When LaSc3Te6 (P21/m) (temperature: 300) is calculated with HSE06, the HSE06 BTE lattice thermal conductivity κ_L in the best-conducting direction at room temperature is 2.51 W/mK, the κ_L,avg (300 K, isotopically pure, BTE, HSE06) is 1.75 W/mK, the τ_4ph⁻¹/τ_tot⁻¹ for heat-carrying phonons at room temperature (HSE06, Boltzmann equation) is 5.9 %, the phonon MFP at 50% of cumulative κ_L at room temperature from the HSE06 Boltzmann transport equation is 19.7 nm, the phonon thermal conductivity along a at room temperature from the BTE with HSE06 force constants is 1.10 W/mK and the lattice thermal conductivity along the b axis at room temperature from the Boltzmann transport equation with HSE06 is 2.51 W/mK.
We ran HSE06 on LiNbO3-type zinc tin trioxide (R3c) and found that its HSE06 BTE lattice thermal conductivity κ_L in the best-conducting direction at room temperature is 8.33 W/mK.
When CuKSe3Ti (P21/m) is calculated with HSE06, the HSE06 BTE lattice thermal conductivity κ_L in the best-conducting direction at room temperature is 2.66 W/mK and the increase in lattice thermal conductivity on isotopic purification at room temperature (HSE06) is 0.51 %.
When PmS2 (P21/c) is calculated with HSE06, the HSE06 BTE lattice thermal conductivity κ_L in the best-conducting direction at room temperature is 3.11 W/mK and the increase in lattice thermal conductivity on isotopic purification at room temperature (HSE06) is 0.38 %.
When Gd2SiO5 (gadolinium orthosilicate) (C2/c) (temperature: 300) is calculated with HSE06 (remark: without scattering by spins), the HSE06 BTE lattice thermal conductivity κ_L in the best-conducting direction at room temperature is 3.24 W/mK, the κ_L,avg (300 K, isotopically pure, BTE, HSE06) is 3.11 W/mK, the phonon thermal conductivity along a at room temperature from the BTE with HSE06 force constants is 3.05 W/mK, the lattice thermal conductivity along the b axis at room temperature from the Boltzmann transport equation with HSE06 is 3.24 W/mK and the κ_L along c at room temperature (HSE06, phonon BTE) is 3.18 W/mK. In experiments on Gd2SiO5 (monoclinic, P21/c), the thermal conductivity is 4.5 W/(m K) (single crystal, 303 K, undoped).